First-principles data

Crystal; Space group; Case; Method; Result
HfO5W; No. 107; -; CHGNet 0.3.0 (machine-learned potential); min. optical phonon freq. at Γ (imag. as negative) -148.9 cm-1
ordered W0.25Mo0.75Se2; No. 187; +0.5% uniaxial strain along [1-100]; PBE+D3(BJ); "min. optical phonon freq. at Γ (imag. as negative) 19.41 cm-1; mean high-frequency relative permittivity 14.03"